First-principles data

At the r2SCAN+rVV10 level, NaNbO(SeO3)2 [Cmc21] shows a bulk modulus B0 of 40 GPa.
At the r2SCAN shifted to the HSE06 gap level, NaLiCd2F6 [R3] shows an absorption threshold for vertical transitions at α = 1 μm⁻¹ of 6.40 eV, a computed E_onset − Eg of 0.64 eV, an absorption threshold for vertical transitions at α = 10 μm⁻¹ of 6.91 eV, a direct absorption coefficient at 589 nm of 0.00 per μm and a maximum theoretical PV efficiency for a 0.5-micrometer-thick absorber (direct absorption only) of 0.0 %.
According to r2SCAN+U+rVV10, hexagonal Cs₃I₉Mo₂ [P6₃/mmc] has an average molybdenum spin moment with its induced spin polarisation included of 3 μB.
At the r2SCAN+U level, triclinic Ca₇Mn₇O₂₃SrTi [P1] shows a V/N of 11.0 Å^3/atom.
According to r2SCAN meta-GGA, orthorhombic B₂OsW₂ [Pnnm] has a reflectance at 450 nm of 55 %, a reflectance at 550 nm of 58 %, a reflectance at 633 nm of 60 % and a reflectance at 650 nm of 60 %.
At the r2SCAN+rVV10 level, Cs2RbInBi2 [Ibam] shows an E above hull of 0.0 meV atom⁻¹, a cohesive energy of 2.22 eV/atom, a mass density of 5.31 g/cm^3 and a SOC-corrected formation energy of -0.535 eV/atom.
At the r2SCAN meta-GGA level, orthorhombic Ba₄Si₃Zn [Pmm2] shows a plasma energy ħω_p of 1.48 eV, a vF,rms of 3.34 ×10⁵ m/s, a bulk resistivity × electron mean free path of 87.0 ×10⁻¹⁶ Ω m², a min. plasma freq. of 0.53 eV, a ħω_p (max) of 2.18 eV and a resistivity scaling figure of merit ρλ for the best axis of 47.2 ×10⁻¹⁶ Ω m².
At the r2SCAN meta-GGA level, UTl3 [Pm-3m] shows an ε2^inter(3 eV) of 9.3 and an ε2^inter(5 eV) of 7.8.
According to r2SCAN meta-GGA, hexagonal Al₃Ca₃CuGe₂ [P6̄2m] has a mean net atomic charge of Ca from Bader analysis of 1.33 e, a mean net atomic charge of Cu from Bader analysis of -1.52 e, a mean net atomic charge of Al from Bader analysis of 0.55 e and a mean net atomic charge of Ge from Bader analysis of -2.06 e.
According to r2SCAN meta-GGA, monoclinic Au₂Cu₃La₂ [C2/m] has an ε2^inter(3 eV) of 9.7 and an ε2^inter(5 eV) of 5.2.
According to r2SCAN+rVV10 shifted to the HSE06 gap, Ba6Bi2PN [P21/c] has a computed E_onset − Eg of 0.34 eV, an absorption threshold for vertical transitions at α = 10 μm⁻¹ of 2.06 eV, a direct absorption coefficient at 589 nm of 12 per μm and a maximum theoretical PV efficiency for a 0.5-micrometer-thick absorber (direct absorption only) of 24.6 %.
According to r2SCAN+U, MgZn4Co6O16 [Cm] has an effective electron mass in the b direction of 1.8 mₑ and an electron effective mass along a of 1.9 mₑ.
According to r2SCAN meta-GGA, SrZnIn4 [Cmcm] has a ρ × λ (worst axis) of 20.6 ×10⁻¹⁶ Ω m².
At the r2SCAN meta-GGA level, tetragonal Al₄AuZn [P4/mmm] shows an elastic constant C11 of 163 GPa, an elastic constant C12 of 53.4 GPa, an elastic constant C13 of 78.3 GPa, an elastic constant C33 of 146 GPa, an elastic constant C44 of 73.0 GPa and an elastic constant C66 of 36.6 GPa.
At the r2SCAN meta-GGA level, monoclinic Ge₇La₃Pd₂ [P2/m] shows a L* of 80, a CIELAB a* of 1, a CIELAB b* of 3 and a chroma (C*ab) of 4.
According to r2SCAN meta-GGA, tetragonal Au₃La₂SnZn₄ [P4̄m2] has a V/N of 21.1 Å^3/atom.
According to r2SCAN meta-GGA, orthorhombic Rh₃Ru₃V₂ [Pmmm] has a net magnetization of 0.04 μB per atom.
At the r2SCAN meta-GGA level, orthorhombic Ag₅Ca₆Sn [Immm] shows an ε2^inter(0.5 eV) of 53, an ε2^inter(0.75 eV) of 41, an ε2^inter(1 eV) of 29, an ε2^inter(1.25 eV) of 22, an ε2^inter(1.5 eV) of 11 and an ε2^inter(2 eV) of 7.1.
According to r2SCAN meta-GGA, orthorhombic MoTiZr [Imma] has a mean net atomic charge of Zr from Bader analysis of 0.99 e, a mean net atomic charge of Ti from Bader analysis of 0.61 e and a mean net atomic charge of Mo from Bader analysis of -1.59 e.
According to r2SCAN+rVV10, monoclinic AgCl₆U [C2/m] has a nearest-neighbour U–Cl distance of 2.51 Å and a nearest-neighbour Ag–Cl distance of 2.67 Å.
According to r2SCAN+rVV10, hexagonal ordered Cs₀.₅Rb₀.₅GdS₂ [P6̄m2] has a number of electrons in occupied 5p states per Cs atom of 5.9, a normalized first moment of the occupied Cs 5p projected density of states about the VBM of -7.86 eV, a number of electrons in occupied 4p states per Rb atom of 6.0, a normalized first moment of the occupied Rb 4p projected density of states about the VBM of -10.03 eV, a number of electrons in occupied 5d states per Gd atom of 1.8 and a number of electrons in occupied 4f states per Gd atom of 7.1.
At the HSE06 hybrid DFT level, hexagonal HHfSb [P6̄m2] shows a computed smallest valence-to-conduction band separation at the same k-point of 0.25 eV and a computed band gap including spin-orbit coupling of 0.00 eV.
According to HSE06 hybrid DFT, tetragonal Cu₂FeInTe₄ [I4̄] has a computed smallest valence-to-conduction band separation at the same k-point of 0.87 eV.
According to r2SCAN meta-GGA, tetragonal Al₄Au₃La₂Sb [P4̄m2] has a number of electrons in occupied 3p states per Al atom of 2.2, an occupied Al 3p band center relative to the Fermi level of -3.33 eV, a number of electrons in occupied 5s states per Sb atom of 1.5, an occupied Sb 5s band center relative to the Fermi level of -10.18 eV, a number of electrons in occupied 5p states per Sb atom of 3.4 and an occupied Sb 5p band center relative to the Fermi level of -4.29 eV.